Calculated properties

Within r2SCAN, a Zn atom (with a share of the trapped electrons; neighbours O at 1.97, 1.98 and 2.09 Å; nearest metal In at 2.58 Å; 1.84 Å from the defect) at an O vacancy (charge 0; the missing O was bonded to 2 In and 2 Zn; nearest metals In at 1.7 Å, Zn at 1.8 Å, In at 2.4 Å, Ga at 3.0 Å and Zn at 3.5 Å) in InGaZnO4 (amorphous) (remark: not checked against measurements; a learned potential made the glass; includes a lasting rearrangement of the glass; with the core hole its sign may differ) is found to have an initial-state Zn 1s binding-energy shift (relative to its element's mean in the defect-free film) of 0.31 eV and an initial-state Zn 1s binding-energy shift (relative to the same atom without the defect) of 0.42 eV.
Within r2SCAN, a Zn atom (bonded to 4 O; 2.52 Å from the defect) at an O vacancy holding one H (charge -1; as H on metal; the missing O was bonded to 1 Ga and 3 Zn; nearest metals Ga at 1.7 Å, Zn at 2.0 Å, Zn at 2.7 Å, Zn at 3.1 Å and Zn at 3.2 Å) in amorphous InGaZnO_x (In/Ga/Zn molar ratio 1/3/6) (remark: not checked against measurements; a learned potential made the glass; it may ionize in a larger cell; metals trap two of the electrons, and in HSE06 such forms are almost never as stable as charge +1; without the cell's charged background, about 0.2 eV higher per unit of positive charge; with the core hole its sign may differ) is found to have an initial-state Zn 1s binding-energy shift (relative to its element's mean in the defect-free film) of 0.16 eV and an initial-state Zn 1s binding-energy shift (relative to the same atom without the defect) of 0.42 eV.
A Zn atom (neighbours O at 1.96, 1.97 and 1.98 Å; H at 1.76 Å; nearest metal Zn at 2.76 Å; 1.76 Å from the defect) at an O vacancy holding one H (charge +1; as H on metal; the missing O was bonded to 1 In and 3 Zn; nearest metals Zn at 1.7 Å, In at 2.2 Å, Zn at 2.4 Å, Zn at 2.5 Å and In at 3.3 Å) in amorphous InZnO_x (In/Zn = 1/1) was studied in r2SCAN (remark: not checked against measurements; a learned potential made the glass; without the cell's charged background, about 0.2 eV higher per unit of positive charge; with the core hole its sign may differ), where its initial-state Zn 1s binding-energy shift (relative to its element's mean in the defect-free film) equals 0.51 eV and its initial-state Zn 1s binding-energy shift (relative to the same atom without the defect) equals 0.54 eV.
A Zn atom (bonded to 4 O; 3.97 Å from the defect) at an O vacancy (charge 0; the missing O was bonded to 1 In, 1 Ga and 1 Zn; nearest metals Ga at 1.6 Å, Zn at 1.6 Å, In at 2.0 Å, In at 3.5 Å and Ga at 3.6 Å) in amorphous InGaZnO_x (In/Ga/Zn molar ratio 2/1/2) was studied in r2SCAN (remark: not checked against measurements; a learned potential made the glass; with the core hole its sign may differ), where its initial-state Zn 1s binding-energy shift (relative to its element's mean in the defect-free film) equals 0.09 eV and its initial-state Zn 1s binding-energy shift (relative to the same atom without the defect) equals -0.02 eV.
A Zn atom (bonded to 4 O; 3.31 Å from the defect) at interstitial H (charge +1; as a hydroxyl; nearest metals Zn at 2.5 Å, Zn at 2.6 Å, In at 2.7 Å, In at 3.0 Å and Zn at 3.3 Å) in amorphous InGaZnO_x (In/Ga/Zn molar ratio 5/1/6) was studied in r2SCAN (remark: not checked against measurements; a learned potential made the glass; without the cell's charged background, about 0.2 eV higher per unit of positive charge; with the core hole its sign may differ), where its initial-state Zn 1s binding-energy shift (relative to its element's mean in the defect-free film) equals -0.40 eV and its initial-state Zn 1s binding-energy shift (relative to the same atom without the defect) equals 0.00 eV.
A Zn atom (bonded to 4 O; 2.93 Å from the defect) at an O vacancy (charge +2; the missing O was bonded to 1 In, 1 Ga and 2 Zn; nearest metals Zn at 2.4 Å, In at 2.5 Å, Zn at 2.7 Å, Zn at 2.9 Å and Ga at 3.0 Å) in amorphous InGaZnO_x (In/Ga/Zn molar ratio 1/1/2) was studied in r2SCAN (remark: not checked against measurements; a learned potential made the glass; includes a lasting rearrangement of the glass; without the cell's charged background, about 0.2 eV higher per unit of positive charge; with the core hole its sign may differ), where its initial-state Zn 1s binding-energy shift (relative to its element's mean in the defect-free film) equals 0.09 eV and its initial-state Zn 1s binding-energy shift (relative to the same atom without the defect) equals 0.24 eV.
A Zn atom (bonded to 5 O; 3.04 Å from the defect) at an O vacancy (charge +2; the missing O was bonded to 2 In and 2 Zn; nearest metals In at 2.2 Å, In at 2.3 Å, Zn at 2.4 Å, Zn at 2.8 Å and Zn at 3.0 Å) in amorphous InGaZnO_x (In/Ga/Zn molar ratio 3/1/1) was studied in r2SCAN (remark: not checked against measurements; a learned potential made the glass; without the cell's charged background, about 0.2 eV higher per unit of positive charge; with the core hole its sign may differ), where its initial-state Zn 1s binding-energy shift (relative to its element's mean in the defect-free film) equals 0.46 eV and its initial-state Zn 1s binding-energy shift (relative to the same atom without the defect) equals 0.32 eV.
A Zn atom (with a share of the trapped electrons; neighbours O at 2.00, 2.01 and 2.06 Å; nearest metal Ga at 2.56 Å; 1.79 Å from the defect) at an O vacancy (charge 0; the missing O was bonded to 1 Ga and 3 Zn; nearest metals Zn at 1.5 Å, Ga at 1.7 Å, Zn at 1.8 Å, Zn at 2.5 Å and Ga at 3.3 Å) in amorphous GaZnO_x (Ga/Zn = 1/1) was studied in r2SCAN (remark: not checked against measurements; a learned potential made the glass; with the core hole its sign may differ), where its initial-state Zn 1s binding-energy shift (relative to its element's mean in the defect-free film) equals 0.98 eV and its initial-state Zn 1s binding-energy shift (relative to the same atom without the defect) equals 0.65 eV.
A Zn atom (bonded to 4 O; 2.55 Å from the defect) at an O vacancy (charge +2; the missing O was bonded to 3 In and 1 Zn; nearest metals In at 2.1 Å, In at 2.4 Å, Zn at 2.5 Å, In at 2.8 Å and Zn at 3.1 Å) in amorphous InGaZnO_x (In/Ga/Zn molar ratio 2/1/1) was studied in r2SCAN (remark: not checked against measurements; a learned potential made the glass; includes a lasting rearrangement of the glass; without the cell's charged background, about 0.2 eV higher per unit of positive charge; with the core hole its sign may differ), where its initial-state Zn 1s binding-energy shift (relative to its element's mean in the defect-free film) equals -0.43 eV and its initial-state Zn 1s binding-energy shift (relative to the same atom without the defect) equals 0.03 eV.
A Zn atom (bonded to 4 O; 2.83 Å from the defect) at an O vacancy (charge 0; the missing O was bonded to 1 Ga and 2 Zn; nearest metals Ga at 1.6 Å, Zn at 1.7 Å, Zn at 2.4 Å, Zn at 2.8 Å and Zn at 2.8 Å) in amorphous GaZnO_x (Ga/Zn = 1/5) was studied in r2SCAN (remark: not checked against measurements; a learned potential made the glass; with the core hole its sign may differ), where its initial-state Zn 1s binding-energy shift (relative to its element's mean in the defect-free film) equals -0.59 eV and its initial-state Zn 1s binding-energy shift (relative to the same atom without the defect) equals 0.08 eV.
Within r2SCAN, a Zn atom (neighbours O at 1.92, 1.97 and 2.31 Å; H at 1.57 Å; nearest metal Zn at 2.93 Å; 1.57 Å from the defect) at an O vacancy holding one H (charge -1; as H on metal; the missing O was bonded to 1 In, 1 Ga and 1 Zn; nearest metals Zn at 1.8 Å, In at 2.3 Å, Ga at 2.8 Å, Zn at 3.2 Å and Ga at 3.5 Å) in amorphous InGaZnO_x (In/Ga/Zn molar ratio 1/3/2) (remark: not checked against measurements; a learned potential made the glass; metals trap two of the electrons, and in HSE06 such forms are almost never as stable as charge +1; includes a lasting rearrangement of the glass; without the cell's charged background, about 0.2 eV higher per unit of positive charge; with the core hole its sign may differ) is found to have an initial-state Zn 1s binding-energy shift (relative to its element's mean in the defect-free film) of 0.68 eV and an initial-state Zn 1s binding-energy shift (relative to the same atom without the defect) of 0.88 eV.
Within r2SCAN, a Zn atom (bonded to 3 O and 1 H; to 4 O without the defect; 1.82 Å from the defect) at an O vacancy holding one H (charge +1; as H on metal; the missing O was bonded to 2 In and 2 Zn; nearest metals Zn at 1.8 Å, Zn at 1.9 Å, In at 2.0 Å, In at 2.6 Å and In at 3.7 Å) in amorphous InGaZnO_x (In/Ga/Zn molar ratio 4/2/3) (remark: not checked against measurements; a learned potential made the glass; without the cell's charged background, about 0.2 eV higher per unit of positive charge; with the core hole its sign may differ) is found to have an initial-state Zn 1s binding-energy shift (relative to its element's mean in the defect-free film) of 0.45 eV and an initial-state Zn 1s binding-energy shift (relative to the same atom without the defect) of 0.89 eV.